tetragonal P42/nmc Hf0.5Zr0.5O2 co-doped with La on 6.25% of cation sites and H on 3.12% of anion sites, fully relaxed Hf15Zr15La2O62H2 supercell, one special quasi-random structure by HSE06 on r2SCAN+rVV10 geometries (remark: the same calculation in r2SCAN+rVV10 missed its lab check) -> relative energy with respect to the ferroelectric Pca2_1 phase 45.2 meV per formula unit